At the HSE06 level, a (101) slab of orthorhombic LaRhS₃ in No. 62 (S termination above La, from the bulk band edges) shows an E_vac − E_CBM of 4.30 eV.
At the HSE06 level, a (10-11) slab of skutterudite Co₂Ge₃S₃ (Ge₂S₂ termination above GeS₂, from the bulk band edges) shows an E_vac − E_CBM of 3.86 eV.
At the r2SCAN+U level, a (001) slab of tetragonal SrMnF₄ in No. 88 (2 F termination above SrMn, from the bulk band edges) shows an E_vac − E_CBM of 2.38 eV.
According to HSE06, the (110) surface of Ga4Sb3As in I-42m (ending in Ga over 2 Sb, from the bulk band edges) has an E_vac − E_CBM of 4.04 eV.
According to r2SCAN+U, a (100) slab of cubic K₂NaMoF₆ in No. 225 (a half-occupied layer of K₂F₂ termination above NaMoF₄, from the bulk band edges) has an E_vac − E_CBM of 0.02 eV.
According to r2SCAN, a (101) slab of tetragonal Cu₂InAlS₄ in No. 82 (Cu termination above S, from the bulk band edges) has an E_vac − E_CBM of 4.22 eV.
At the HSE06 level, the (101) surface of BeCdSn2As4 in I-4 (ending in half a plane of Cd over As, from the bulk band edges) shows an E_vac − E_CBM of 4.16 eV.
At the HSE06 level, a (110) slab of monoclinic Cu₂MgSiTe₃S in No. 8 (a half-occupied layer of Mg termination above Te, from the bulk band edges) shows an E_vac − E_CBM of 4.07 eV.
At the HSE06 level, a (01-111) slab of rhombohedral Bi₂Te₃ (Te (out of BiTe) termination above Bi (out of BiTe) and Te, from the bulk band edges) shows an E_vac − E_CBM of 4.26 eV. As measured, Bi2Te3 (R-3m) has an electron affinity of 5.2 eV.
At the HSE06 level, a (010) slab of gamma-Y₂Si₂O₇ (O termination above O and Y, from the bulk band edges) shows an E_vac − E_CBM of 1.29 eV.
At the HSE06 level, a (001) slab of triclinic Y₆RuI₁₀ in No. 2 (I termination above I and I, from the bulk band edges) shows an E_vac − E_CBM of 3.63 eV.
At the r2SCAN+rVV10 level, the (1-11) surface of BiAuCl6 in P-1 (ending in Cl over half a plane of Au and 3 Cl, from the bulk band edges) shows an E_vac − E_CBM of 6.25 eV.
At the r2SCAN level, a (10-14) slab of rhombohedral BaNb₂O₃(PO₄)₂ in No. 167 (O termination above O, O and Nb, from the bulk band edges) shows an E_vac − E_CBM of 6.17 eV.
According to r2SCAN+rVV10, a (11-1) slab of triclinic C₁₇H₉Cl₂NO₃Pb in No. 2 (H (out of C₂HCl) termination above C, 2 H, 2 C, 2 C, OH, C₂Cl (out of C₂HCl) and Cl, from the bulk band edges) has an E_vac − E_CBM of 4.27 eV.
At the r2SCAN+rVV10 level, a (001) slab of orthorhombic SrIn₂Se₄ in No. 70 (a half-occupied layer of Se termination above In, In, 4 Se, In, In, 2 Se, 2 Sr, 2 Se, In, In, 4 Se, In, In, 2 Se and 2 Sr, from the bulk band edges) shows an E_vac − E_CBM of 4.38 eV.
At the HSE06 level, a (111) slab of vacancy-ordered double perovskite Rb₂PdCl₆ in No. 225 (RbCl₃ termination above Pd, from the bulk band edges) shows an E_vac − E_CBM of 5.31 eV.
At the HSE06 level, a (010) slab of orthorhombic ZnInGaO₄ in No. 63 (a half-occupied layer of In₂O₄ termination above ZnGa, from the bulk band edges) shows an E_vac − E_CBM of 4.97 eV.
According to r2SCAN+rVV10, the (101) surface of BaP4Te2 in Pnma (ending in half a plane of Te over Ba, from the bulk band edges) has an E_vac − E_CBM of 3.23 eV.
According to r2SCAN, a (101) slab of tetragonal ordered Sr₀.₅Ca₀.₅O in No. 141 (SrO termination above CaO, from the bulk band edges) has an E_vac − E_CBM of -0.37 eV.
At the r2SCAN level, a (001) slab of chalcopyrite BeSnAs₂ in No. 122 (a half-occupied layer of As termination above BeSn, from the bulk band edges) shows an E_vac − E_CBM of 4.23 eV.
At the HSE06 level, a (101) slab of orthorhombic TlAgTe in No. 62 (Tl termination above Tl and Te, from the bulk band edges) shows an E_vac − E_CBM of 3.27 eV.
According to r2SCAN+rVV10, a (010) slab of triclinic C₃₀H₂₈CuN₈O₆S₂ in No. 2 (S termination above H, from the bulk band edges) has an E_vac − E_CBM of 4.23 eV.
At the HSE06 level, the (010) surface of wadsleyite (Mg2SiO4) in Imma (ending in half a plane of Mg over O, from the bulk band edges) shows an E_vac − E_CBM of 0.06 eV.
According to HSE06, the (100) surface of NaMgAs in P4/nmm (ending in NaMgAs over NaMgAs, from the bulk band edges) has an E_vac − E_CBM of 2.87 eV.
According to r2SCAN, a (100) slab of BaSi2-type SrGe₂ (Sr termination above Ge, from the bulk band edges) has an E_vac − E_CBM of 2.24 eV.
According to r2SCAN, a (100) slab of orthorhombic VRhAs in No. 62 (V termination above Rh, from the bulk band edges) has an E_vac − E_CBM of 3.75 eV.
According to r2SCAN, a (0001) slab of hexagonal PuH₃ in No. 194 (H termination above PuH, from the bulk band edges) has an E_vac − E_CBM of 3.87 eV.
At the HSE06 level, a (0001) slab of rhombohedral GaS in No. 166 (S termination above Ga, from the bulk band edges) shows an E_vac − E_CBM of 3.65 eV.
According to HSE06, the (010) surface of SrAgVO4 in P21/m (ending in O over SrAgVO2, from the bulk band edges) has an E_vac − E_CBM of 3.27 eV.
At the HSE06 level, the (110) surface of Cu3VTe2Se2 in Cmm2 (ending in half a plane of Cu over Te, from the bulk band edges) shows an E_vac − E_CBM of 3.33 eV.
According to r2SCAN, a (10-10) slab of 6H-Ba₃InRu₂O₉ (a half-occupied layer of Ba₂In₂ termination above O, from the bulk band edges) has an E_vac − E_CBM of 3.42 eV.
At the r2SCAN level, the (001) surface of Ba2GeO4 in P21/c (ending in Ba over O, from the bulk band edges) shows an E_vac − E_CBM of -0.45 eV.